We ran DFT-r2SCAN on anatase TiO2 (I41/amd) with a 6.25% Sb fraction on the Ti sublattice (1.8×10²¹ cm⁻³) (periodic dopants in charge state q = 0, undoped lattice parameters from r2SCAN, w/o SOC) (remark: the same calculation in HSE06 missed its lab check) and found that its optical effective mass along c (undoped host with as many electrons in rigid bands) is 13.7 m_e and its optical effective mass perpendicular to c (undoped host with as many electrons in rigid bands) is 0.760 m_e.